formula	symmetry	system	functional	remark	result
hydroxylated β-Ga2O3(010), with 5.8 terminal OH and 5.8 bridging OH per nm²	-	S atom (in SH; bonded to H, and to Ga of the surface; accepting an H bond from O) of the adsorbed product of the step OH* + H2S → SH* + H2O, coverage 0.73 per nm²	HSE06 ΔSCF on r2SCAN+rVV10 geometries	its lab check passed, but had no case like this; the product may have lower forms	S 2p3/2 binding energy (referenced to the vacuum level of the adsorbate-free surface, calibrated to one measured line) 167.30 eV
the gas-phase protolysis TaH3Cp2 + HI → TaH2Cp2I + H2	-	-	transition-state theory with Eckart tunneling on PW6B95-D3(BJ)//ωB97X-D3(BJ)	the same calculation in ωB97M-V missed its lab check on rates	log₁₀ of the rate coefficient in cm³ molecule⁻¹ s⁻¹ at 100 °C in the high-pressure limit -17.7; log₁₀ of the rate coefficient in cm³ molecule⁻¹ s⁻¹ at 200 °C in the high-pressure limit -16.6; log₁₀ of the rate coefficient in cm³ molecule⁻¹ s⁻¹ at 300 °C in the high-pressure limit -15.8; log₁₀ of the rate coefficient in cm³ molecule⁻¹ s⁻¹ at 400 °C in the high-pressure limit -15.3
short-circuited TaN(111)/wz-Al0.86B0.14N(0001)/TaN(111) heterostructure with each electrode terminated by its N plane	-	8 cation planes thick, ordered alloy with zigzag chains of the rarer cation, rock-salt TaN strained to fit the film, single domain	LDA on r2SCAN+rVV10 geometries	the same calculation in HSE06 missed its lab check; an electrode reconstructed; an interface reacted	E_C − E_F at the interface that the polarisation points away from 2.97 eV; electron Schottky barrier height with polarization pointing toward the interface 3.56 eV; hole barrier height for polarization directed away from the interface 1.63 eV; hole SBH at the interface on the head side of the polarization vector 1.05 eV
Nb(110) + 3.3 F/nm² (adsorbed on the bare surface)	-	reaction 1/2 F2(g) → F(surface), 0.92 nm² cell	r2SCAN+rVV10	this method missed its lab check	mean differential reaction energy over the range from zero to this coverage -5.15 eV; mean ΔE_rxn from 1.1 nm⁻² up to this coverage -5.19 eV
acetylacetone (enol) adsorbed on bare Au(111)	-	coverage 0.86 per nm², intact	r2SCAN+rVV10	the real surface's reconstruction is left out	minimum nonbonded O(ads)···Au(surf) distance 2.94 Å
fluorinated α-Al2O3(0001), θ(F) = 15.3 nm⁻²	-	ligand transfer F* + BI3 → I* + BFI2, which hands I to a top Al atom (originally bonded to 3 O and 3 F), 1.37 nm² cell	HSE06-D3(BJ)//r2SCAN+rVV10	not checked against measurements; a surface atom is also pulled from its site; the product has a lower form	ΔE (separated reactants → separated products) 2.09 eV; ΔE_des of the gaseous product 0.63 eV
a single Ni adatom on Os(0001)	-	-	r2SCAN+rVV10	this method missed its lab check on metal adatoms	E_ads (vs. isolated atom, negative = bound) -4.437 eV
low quartz (SiO2)	-	C_O-P_Si, net spin 1 μB at charge +2 and 2 μB at charge +1, in a metastable form at charge +1	DD-r2SCAN	one charge is never the lowest (negative U); it has rearranged away from the named sites; the pair isn't bound at some charges; one vibration describes it poorly; other motions may carry the capture; such barriers missed their lab check, and real ones can be far lower	Marcus barrier for valence-band hole capture by the +1 charge state 0.43 eV
second intermediate in the aqueous cleavage of the Si-O bond of Si(NH2)(OH)2-OSiH3 (a cluster model of silicon oxynitride) by HF2⁻ with NH4⁺	-	3 further explicit waters, etchant at 1 mol/L, its parts already together, associative path; at this point: adduct	B3LYP-D4/C-PCM	-	silicon–oxygen separation along the bond to the leaving group 1.766 Å
wet-etch step in which aqueous NH2O⁻ breaks the SiH(OH)-Si bond on a Si(100)-like edge of the H-capped Si10 cage	-	3 further explicit waters, etchant at 1 mol/L, associative path	B3LYP-D4/C-PCM	this method missed its lab check	ΔG at 25 °C from the lower to the upper of the two points defining the ωB97M-V barrier 48.1 kJ mol⁻¹
SiH2I2* on Si-terminated C54-TiSi2(111) precovered by F* at 15.4 nm⁻²	-	1.36 nm² cell	optB88-vdW//rev-vdW-DF2	the same calculation in rev-vdW-DF2 missed its lab check on clean surfaces; the surface itself rearranges; the layer rearranges into a lower form than its reference; a pose with a barely broken bond is lower; an adsorbed state may be short-lived; it may split as it lands; the layer has a lower arrangement that the search missed; may include a further rebuilding of the surface; it binds differently on the clean surface	adsorption energy difference from the bare surface (positive if weaker) -0.06 eV
4H-SiC	P63mc	Si on C's site next to a vacancy of C, 4H polytype, charge +1, C1 symmetry, local vibrational mode: the 2nd highest of 2, in a phonon gap	r2SCAN	its lab check passed, but had no case like this	harmonic wavenumber 648 1/cm